the reaction HCN* → CH* + N* on Ru(10-15) by harmonic transition-state theory on RPBE//rev-vdW-DF2 => log10(k_f/s⁻¹) at 200 °C 4.3, log10(k_f/s⁻¹) at 300 °C 5.8, log10(k_f/s⁻¹) at 400 °C 6.9, log10 of the reverse reaction rate per site in s⁻¹ at unit coverages and 300 °C 1.1, log10 of the probability of reaction per surface impingement from the gas at 300 °C 0.0